Formula & Space group & Case & Method & Theoretical E$_{gap}$ [eV] & observed \\
\hline
LiGaAsCl & I2$_1$2$_1$2$_1$ & (010)-plane biaxial strain: +2% & HSE06@PBE & 1.91 & - \\
K$_4$ZnP$_2$ & R$\bar{3}$m & [0001]–[1$\bar{1}$00] shear strain: +3% & HSE06@PBE & 1.62 & - \\
CsTlP$_2$S$_6$ & Imm2 & (100)-plane biaxial strain: -2.4% & PBE0@PBE & 3.47 & - \\
WS$_2$ & P6$_3$/mmc & (0001)-plane biaxial strain: -1% & PBE0@PBE & 2.02 & WS2 (P63/mmc): band gap = 1.3 eV (single crystal, p-type) \\